r2SCAN+rVV10 run on ULiCl6 (C2) finished: energy above hull = 10 meV/atom, cohesive energy = 3.97 eV/atom, density = 3.64 g/cm³, formation energy with spin-orbit coupling = -2.049 eV/atom
DFT-r2SCAN run on Na4Se3S (P3m1) finished: energy above hull = 6 meV/atom, cohesive energy = 2.85 eV/atom, density = 3.07 g/cm³
r2SCAN+rVV10 run on C7H10N2O5 (P2_1) finished: energy above hull = 235 meV/atom, cohesive energy = 4.69 eV/atom, density = 1.73 g/cm³
r2SCAN+U run on AlCoCu2Sr2O7 (Ima2) finished: energy above hull = 81 meV/atom, density = 5.20 g/cm³